Simulation summary

B2 ThN by r²SCAN -> density ρ 13.28 g/cm³, energy relative to the most stable decomposition products 789 meV per atom, crystal binding energy relative to isolated atoms 6.30 eV per atom, Fermi-level density of states 0.39 per eV per atom [experimental value: ThN (Fm-3m): cohesive energy = 1426 kJ/mol (heats of formation); ThN (NaCl-type, Fm-3m): density = 11.909 g/cm³ (298 K, X-ray density)]
ZnSnP<sub>2</sub> (space group P-42c) by r²SCAN -> density ρ 4.52 g/cm³, energy relative to the most stable decomposition products -25 meV per atom, crystal binding energy relative to isolated atoms 3.15 eV per atom [experimental value: ZnSnP2 (chalcopyrite, I-42d): density = 4.52 g/cm³ (298 K, X-ray)]
Mg<sub>2</sub>Si<sub>3</sub>Te<sub>4</sub>S<sub>4</sub> (space group I-42m) by r2SCAN+rVV10 -> density ρ 3.04 g/cm³, energy relative to the most stable decomposition products 132 meV per atom, crystal binding energy relative to isolated atoms 3.72 eV per atom
BaCu4N2 (space group P-1) by r²SCAN -> density ρ 6.76 g/cm³, energy relative to the most stable decomposition products 59 meV per atom, crystal binding energy relative to isolated atoms 4.12 eV per atom, Fermi-level density of states 0.29 per eV per atom
Ba2ZnZrS5 (space group I4/mmm) by r²SCAN -> density ρ 3.81 g/cm³, energy relative to the most stable decomposition products 187 meV per atom, crystal binding energy relative to isolated atoms 4.66 eV per atom
Ni<sub>9</sub>Rh<sub>4</sub>In<sub>3</sub> (space group P-43m) by r²SCAN -> density ρ 10.06 g/cm³, energy relative to the most stable decomposition products 176 meV per atom, crystal binding energy relative to isolated atoms 4.44 eV per atom, Fermi-level density of states 0.48 per eV per atom
LiFe<sub>2</sub>Ni<sub>3</sub>Sb<sub>3</sub> (space group Imm2) by r²SCAN -> density ρ 7.36 g/cm³, energy relative to the most stable decomposition products 37 meV per atom, crystal binding energy relative to isolated atoms 3.85 eV per atom, Fermi-level density of states 0.19 per eV per atom
Ag5PO4 (space group I-4) by r2SCAN+rVV10 -> density ρ 7.57 g/cm³, energy relative to the most stable decomposition products 128 meV per atom, crystal binding energy relative to isolated atoms 3.95 eV per atom
NbO2 (space group P21/c) by r²SCAN -> density ρ 5.90 g/cm³, energy relative to the most stable decomposition products -22 meV per atom, crystal binding energy relative to isolated atoms 6.83 eV per atom [experimental value: NbO2 (I41/a): density = 5.9 g/cm³ (single crystal, 293 K); NbO2 (tetragonal, I41/a): cohesive energy = 6.9272 eV per atom (0 K)]
TcAu<sub>2</sub>Tl<sub>5</sub> (space group P4/nmm) by r²SCAN -> density ρ 12.34 g/cm³, energy relative to the most stable decomposition products 84 meV per atom, crystal binding energy relative to isolated atoms 2.90 eV per atom, Fermi-level density of states 0.49 per eV per atom
W<sub>2</sub>MoN<sub>5</sub> (space group C222<sub>1</sub>) by r²SCAN -> density ρ 9.52 g/cm³, crystal binding energy relative to isolated atoms 5.93 eV per atom, Fermi-level density of states 0.10 per eV per atom
Hf<sub>2</sub>Nb<sub>2</sub>Cu<sub>3</sub> (space group P6/mmm), without spin polarization by r²SCAN -> density ρ 10.78 g/cm³, crystal binding energy relative to isolated atoms 5.41 eV per atom, Fermi-level density of states 0.853 per eV per atom
PtIrBr<sub>7</sub> (space group Cmc2<sub>1</sub>), without spin polarization by r2SCAN+rVV10 -> density ρ 6.47 g/cm³, crystal binding energy relative to isolated atoms 3.02 eV per atom
TaPtCu (space group Imm2) by r²SCAN -> density ρ 16.46 g/cm³, energy relative to the most stable decomposition products 29 meV per atom, crystal binding energy relative to isolated atoms 6.28 eV per atom, Fermi-level density of states 0.41 per eV per atom
Bi<sub>2</sub>CrSbS<sub>6</sub> (space group P2<sub>1</sub>/m) by r²SCAN -> density ρ 5.38 g/cm³, energy relative to the most stable decomposition products 25 meV per atom, crystal binding energy relative to isolated atoms 3.37 eV per atom
Co<sub>3</sub>RhSi<sub>2</sub> (space group R-3m) by r²SCAN -> density ρ 8.08 g/cm³, energy relative to the most stable decomposition products 16 meV per atom, crystal binding energy relative to isolated atoms 5.26 eV per atom, Fermi-level density of states 0.49 per eV per atom
CaNdNi<sub>6</sub> (space group P4/mmm) by r²SCAN -> density ρ 6.95 g/cm³, energy relative to the most stable decomposition products 307 meV per atom, Fermi-level density of states 0.71 per eV per atom
CuGaP (space group Pmm2) by r2SCAN+rVV10 -> density ρ 5.35 g/cm³, energy relative to the most stable decomposition products 37 meV per atom, crystal binding energy relative to isolated atoms 3.88 eV per atom, Fermi-level density of states 0.11 per eV per atom
Cu<sub>5</sub>MgO<sub>8</sub> (space group P-1) by r²SCAN -> density ρ 5.47 g/cm³, energy relative to the most stable decomposition products 11 meV per atom, crystal binding energy relative to isolated atoms 4.11 eV per atom
Ag<sub>3</sub>Zn<sub>3</sub>Sn<sub>2</sub>S<sub>6</sub> (space group I-43m) by r2SCAN+rVV10 -> density ρ 5.45 g/cm³, crystal binding energy relative to isolated atoms 3.46 eV per atom
Ca<sub>3</sub>O<sub>2</sub> (space group P-3) by r²SCAN -> density ρ 2.61 g/cm³, energy relative to the most stable decomposition products 41 meV per atom, crystal binding energy relative to isolated atoms 4.92 eV per atom, Fermi-level density of states 0.20 per eV per atom
ZnMnCrTe3 (space group P4mm) by r2SCAN+rVV10 -> density ρ 5.60 g/cm³, energy relative to the most stable decomposition products 136 meV per atom, crystal binding energy relative to isolated atoms 3.10 eV per atom, Fermi-level density of states 0.30 per eV per atom
Cu<sub>4</sub>Bi<sub>2</sub>O (space group I4/mmm) by r2SCAN+rVV10 -> density ρ 10.27 g/cm³, energy relative to the most stable decomposition products 301 meV per atom, crystal binding energy relative to isolated atoms 3.52 eV per atom, Fermi-level density of states 0.34 per eV per atom
B<sub>3</sub>NO<sub>6</sub> (space group C2) by r²SCAN -> density ρ 1.11 g/cm³, energy relative to the most stable decomposition products 75 meV per atom, crystal binding energy relative to isolated atoms 5.91 eV per atom